Computed values

crystal & symmetry & system & theory & density of electronic states g(E) within roughly 0.4 eV on either side of the Fermi level [states/eV per atom] \\
\hline
Sc2MoGa5 & I4mm & neutral Mo vacancy, 32-atom cell & LDA & 0.447 \\
SrAgCu$_{2}$Sb$_{2}$ & P$\bar{3}$m1, #164 & - & HSE06 & 0.359 \\